crystal	space group	system	theory	remark	result
orthorhombic hafnium oxide HfO₂	Pca2₁, no. 29	Hᵢ-Sr_Hf pair, charge 0, spin 1/2, about C1 symmetry, nucleus: O with 1 O at 2.06 Å, 2 Hf at 2.08 to 2.09 Å and 1 Sr at 2.32 Å, with the most spin	PBEsol on HSE06 geometries	this charge is never the stable one; the electron may be partly the host's own	a_iso(¹⁷O) -37.7 MHz; axial component of the ¹⁷O hyperfine tensor, (A∥ − A_iso)/2 -79.1 MHz; ¹⁷O quadrupolar coupling constant CQ -7.54 MHz; N↑ − N↓ in the atom's Voronoi cell 0.500 electrons
α-Al₂O₃	-	Si_Al-Ga_Al pair, charge 0, spin 1/2, about C3 symmetry, nucleus: O with 4 Al at 1.82 to 2.02 Å, 4.17 Å from the atom with the most spin, mean of 3 alike	HSE06	this charge is never the stable one	a_iso(¹⁷O) -8.96 MHz; axial component of the ¹⁷O hyperfine tensor, (A∥ − A_iso)/2 -0.68 MHz; N↑ − N↓ in the atom's Voronoi cell 0.005 electrons; spin-up minus spin-down s occupation in the atom's PAW sphere 0.001 electrons; p contribution to the site's PAW-sphere spin magnetisation 0.003 electrons
monoclinic ZrO₂	-	In_Zr center, charge +1, spin 1, about C1 symmetry, nucleus: O with 2 Zr at 2.17 to 2.32 Å and 1 In at 2.21 Å, with the most spin	DD-PBE0 on HSE06 geometries	a lower, rearranged state exists	a_iso(¹⁷O) -21.3 MHz; axial component of the ¹⁷O hyperfine tensor, (A∥ − A_iso)/2 -60.6 MHz; ¹⁷O quadrupolar coupling constant CQ -13.8 MHz; N↑ − N↓ in the atom's Voronoi cell 0.838 electrons
quartz (SiO₂)	P3₂21, no. 154	Liᵢ-N_O pair, charge -1, spin 1/2, about C1 symmetry, nucleus: O with 2 Si at 1.62 to 1.71 Å, 1.71 Å from the atom with the most spin	HSE06	this charge is never the stable one	a_iso(¹⁷O) -122 MHz; axial component of the ¹⁷O hyperfine tensor, (A∥ − A_iso)/2 -23.6 MHz; ¹⁷O quadrupolar coupling constant CQ -3.88 MHz; η 0.79; N↑ − N↓ in the atom's Voronoi cell 0.151 electrons; spin-up minus spin-down s occupation in the atom's PAW sphere 0.013 electrons
β-Ga2O3	C2/m	F on O's site next to Fe on Ga's site, charge +1, spin 5/2, on the O site with 3 Ga at a mean 1.91 Å and the Ga site with 6 O at a mean 2.00 Å, about C1 symmetry, nucleus: O with 2 Ga at 1.84 to 1.96 Å and 1 Fe at 1.93 Å, 1.93 Å from the atom with the most spin	DD-PBE0 on HSE06 geometries	-	a_iso(¹⁷O) -13.8 MHz; axial component of the ¹⁷O hyperfine tensor, (A∥ − A_iso)/2 -2.55 MHz; ¹⁷O quadrupolar coupling constant CQ 4.48 MHz; N↑ − N↓ in the atom's Voronoi cell 0.146 electrons